Q: What does r2SCAN with HSE06 band edges give for a niobium-for-titanium substitution (NbTi) in barium titanium oxide BaTi$_{2}$O$_{5}$ (Pnma) (4c (0.27, 0.25, 0.9))?
A: The classical barrier height E$_{b}$ for nonradiative h⁺ capture at q = 0 is 3.24 eV.

Task: estimate the r²SCAN result for the Ba-Au-Zn compound Ba$_{3}$Au$_{2}$Zn$_{4}$ (C2/m).
Answer: electric field gradient V$_{zz}$ at Au 29.6 ×10²¹ V/m², Au-site field-gradient asymmetry parameter 0.01, magnitude of C$_{Q}$(Au) 391 MHz and highest-frequency Au NQR line 196 MHz

Q: What does r2SCAN shifted to the HSE06 gap give for the radium iridium oxide RaIr$_{2}$O$_{6}$ (P$\bar{3}$1m)?
A: The linear absorption coefficient (direct transitions, 589 nm) is 49 per μm.

Q: What does r²SCAN give for the 197Au Mössbauer resonance in Cs-Au-Sn compound Cs$_{3}$AuSn$_{4}$ (Pmmn)?
A: The QS(Au) is -4.36 mm/s, the electric field gradient V$_{zz}$ at Au is -41.0 ×10²¹ V/m² and the Au-site field-gradient asymmetry parameter is 0.12.

Task: estimate the HSE06 result for CsVSeS2 (P-1).
Answer: computed minimum direct band gap 1.75 eV

Task: estimate the r2SCAN+U result for the lead europium bromide PbEuBr$_{4}$ (R$\bar{3}$m).
Answer: T$_{C}$ 2.2 K, molecular-field ordering temperature 4.5 K, Curie–Weiss θ 4.5 K and magnon bandwidth 0.49 meV

Q: What does r2SCAN+rVV10 with HSE06 band edges give for the MgO(001) (rock salt structure)–Ga(010) interface?
A: The electron Schottky barrier is 3.53 eV.

Q: What does r2SCAN+rVV10 give for the 197Au Mössbauer resonance in copper gold telluride CuAuTe$_{2}$ (C2/m)?
A: The QS(Au) is -3.63 mm/s, the electric field gradient V$_{zz}$ at Au is -34.2 ×10²¹ V/m² and the Au-site field-gradient asymmetry parameter is 0.05.

Task: estimate the r2SCAN+rVV10 result for the LiTaO$_{3}$(11$\bar{2}$0) (lithium niobate structure)–Y(0001) interface (remark: this method failed its lab check).
Answer: interfacial work of separation 2.11 J m⁻², effective work of adhesion min(W$_{sep}$, 2γ_metal) 2.11 J m⁻² and equilibrium contact angle 42 deg

Q: What does r2SCAN+U give for HgMn3O7 (R-3)?
A: The electric field gradient V$_{zz}$ at Hg is -26.5 ×10²¹ V/m², the Hg-site field-gradient asymmetry parameter is 0.00, the magnitude of C$_{Q}$(Hg) is 248 MHz, the highest-frequency Hg NQR line is 124 MHz and the electric field gradient V$_{zz}$ at Mn is 1.73 ×10²¹ V/m².

Q: What does r2SCAN with HSE06 band edges give for interstitial oxygen ($\mathrm{O_{i}}$) in barium tantalum oxide BaTa$_{2}$O$_{6}$ (P$\bar{3}$1m) (remark: further charges may be stable)?
A: The E(0/2-) - E$_{VBM}$ is 2.73 eV and the E$_{CBM}$ - E(0/2-) is 3.20 eV.

Q: What does r2SCAN with spin–orbit coupling give for the manganese cobalt carbide Mn$_{8}$Co$_{2}$C (Pmmm)?
A: The magnetocrystalline anisotropy energy per unit volume is 0.53 MJ/m³ and the magnetocrystalline anisotropy energy is 0.044 meV per magnetic atom.

Q: What does r2SCAN with HSE06 band edges give for an oxygen-for-nitrogen substitution (ON) in chalcopyrite ZnSnN$_{2}$ (I$\bar{4}$2d) (chemical potential limit: equilibrium with host decomposition phases) (remark: further charges may be stable)?
A: The midgap formation energy is -0.31 eV.

Task: estimate the r2SCAN with HSE06 band edges result for the hydrogen vacancy (VH) in CsCa(N$_{3}$)$_{3}$·H$_{2}$O (P$\bar{1}$) (2i site at (0.03, 0.54, 0.31), in equilibrium with the host's decomposition products) (remark: further charges may be stable).
Answer: midgap formation energy 1.07 eV

Task: estimate the r2SCAN with HSE06 band edges result for interstitial lead ($\mathrm{Pb_{i}}$) in lithium lead oxide Li$_{8}$PbO$_{6}$ (R$\bar{3}$) (in the growth regime where the defect forms most readily).
Answer: midgap formation energy 3.08 eV

Q: What does r²SCAN give for the neutral scandium vacancy (VSc) in scandium titanium rhodium boride Sc$_{2}$TiRh$_{5}$B$_{2}$ (P4/mbm) (Sc-rich) (remark: ends as Ti on Sc's site beside a vacancy of Ti)?
A: The change in net magnetic moment is 0.0 Bohr magnetons.

Task: estimate the r2SCAN with spin–orbit coupling result for the vanadium iron germanide V$_{2}$Fe$_{3}$Ge (P6$_{3}$/mmc).
Answer: magnetocrystalline anisotropy energy per unit volume 0.55 MJ/m³ and magnetocrystalline anisotropy energy 0.053 meV per magnetic atom

Task: estimate the r2SCAN with spin–orbit coupling result for the Co-Rh-Pt compound Co$_{2}$Rh$_{3}$Pt$_{4}$ (C2/m).
Answer: magnetocrystalline anisotropy energy per unit volume 2.59 MJ/m³, magnetocrystalline anisotropy energy 1.0 meV per magnetic atom and magnetic anisotropy field H$_{K}$ 8.3 T

Q: What does r²SCAN give for the 197Au Mössbauer resonance in magnesium gold aluminum germanide Mg$_{3}$AuAl$_{3}$Ge$_{2}$ (P$\bar{6}$2m)?
A: The QS(Au) is -0.45 mm/s, the electric field gradient V$_{zz}$ at Au is -4.27 ×10²¹ V/m² and the Au-site field-gradient asymmetry parameter is 0.00.

Task: estimate the r²SCAN result for the nitrogen-strontium pair (NO–SrZr) in baddeleyite (ZrO$_{2}$).
Answer: minimum computed energy of the pair at 3.88 Å relative to the pair at its shortest separation (total charge -3) -0.37 eV, minimum computed energy of the pair at 4.05 Å relative to the pair at its shortest separation (total charge -3) -0.34 eV, minimum computed energy of the pair at 4.27 Å relative to the pair at its shortest separation (total charge -3) -0.34 eV, minimum computed energy of the pair at 4.4 Å relative to the pair at its shortest separation (total charge -3) -0.38 eV, minimum computed energy of the pair at 4.47 Å relative to the pair at its shortest separation (total charge -3) -0.33 eV and minimum computed energy of the pair at 4.52 Å relative to the pair at its shortest separation (total charge -3) -0.15 eV

Task: estimate the r2SCAN with spin–orbit coupling result for the La-Ru-Zn compound La$_{2}$Ru$_{3}$Zn (R$\bar{3}$m).
Answer: magnetocrystalline anisotropy energy per unit volume 1.30 MJ/m³ and magnetocrystalline anisotropy energy 0.31 meV per magnetic atom

Task: estimate the r2SCAN with HSE06 band edges result for a Dy contact on InAlAs$_{2}$(001) (remark: this method failed a lab check: a barrier's change between two contacts on one III–V crystal; this method failed a lab check: a barrier's change between two nitrides or other such compounds on Si or Ge; 4f levels left out).
Answer: electron Schottky barrier 0.15 eV and hole Schottky barrier 1.21 eV

Q: What does r2SCAN+rVV10 with HSE06 band edges give for R-3m RbLaS2(10-11) on I4/mmm Bi2O2Se(103) (remark: this method missed its lab check)?
A: The CBO (RbLaS$_{2}$ relative to Bi$_{2}$O$_{2}$Se) is 1.93 eV.

Task: estimate the HSE06 result for PuO3 (Pm-3m).
Answer: computed E$_{g}$ 0.44 eV

Task: estimate the r2SCAN with spin–orbit coupling result for the potassium thallium vanadium fluoride KTl$_{2}$V$_{3}$F$_{12}$ (R$\bar{3}$m).
Answer: magnetocrystalline anisotropy energy per unit volume 0.10 MJ/m³, magnetocrystalline anisotropy energy 0.062 meV per magnetic atom, magnetic anisotropy field H$_{K}$ 1.1 T, magnetic hardness parameter κ 1.47 and upper limit of the energy product 12 kJ/m³

Task: estimate the r²SCAN result for the strontium iron nitride Sr$_{3}$Fe$_{2}$N$_{4}$ (Pnna).
Answer: magnon bandwidth 243 meV and speed of the fastest magnons 75 km s⁻¹

Q: What does r²SCAN give for the yttrium tantalum carbide Y$_{5}$Ta$_{2}$C$_{7}$ (Cmmm)?
A: The energy above the convex hull is 23 meV atom⁻¹, the cohesion energy is 6.95 eV/atom, the electronic density of states at the Fermi level N(E$_{F}$) is 0.26 per eV per atom, the bare electronic specific heat coefficient γ is 8.5 mJ/(mol K²), the ρ is 6.93 g/cc and the formation energy with SOC is -0.534 eV/atom.

Q: What does r2SCAN with spin–orbit coupling give for the Y-Co-Ga compound YCoGa (Pnma)?
A: The magnetocrystalline anisotropy energy per unit volume is 0.12 MJ/m³ and the magnetocrystalline anisotropy energy is 0.043 meV per magnetic atom.

Q: What does r2SCAN+rVV10 shifted to the HSE06 gap give for C$_{5}$H$_{5}$N$_{2}$NaO$_{4}$ (P$\bar{1}$)?
A: The Abbe value is 5.0.

Q: What does r²SCAN give for the Zr-Fe-Ir compound Zr$_{3}$Fe$_{2}$Ir (P4/mmm)?
A: The electric field gradient V$_{zz}$ at Ir is -11.7 ×10²¹ V/m², the Ir-site field-gradient asymmetry parameter is 0.00, the magnitude of C$_{Q}$(Ir) is 232 MHz and the highest-frequency Ir NQR line is 116 MHz.

Q: What does r2SCAN with spin–orbit coupling give for the bismuth tin sulfide Bi$_{4}$SnS$_{7}$ (P$\bar{3}$m1) (remark: The undoped crystal's own electrons and holes change the coefficient by 10 μV/K or more up to 10¹⁸ per cm³ at 300 K, up to 10²⁰ at 600 K and up to 10²⁰ at 900 K, and the second set's often at heavier doping and lower temperature too. Those values, of which some even have their sign reversed, hang on the gap, and on giving electrons and holes the same relaxation time. r2SCAN usually makes a gap too narrow. HSE06 gives these bands a gap of 0.50 eV)?
A: The c-axis electrical conductivity per relaxation time σ/τ of the undoped material at 300 K is 0.0051 ×10¹⁸ per Ω m s and the c-axis electrical conductivity per relaxation time σ/τ of the undoped material at 600 K is 0.063 ×10¹⁸ per Ω m s.

Q: What does r2SCAN with spin–orbit coupling give for the Ni-Pt-Cu compound NiPt$_{6}$Cu$_{5}$ (P2/m)?
A: The μ$_{orb}$ of Ni (spins ∥ b) is -0.003 Bohr magnetons and the Ni orbital magnetic moment (spin quantization axis along [1 0 0.15]) is 0.057 Bohr magnetons.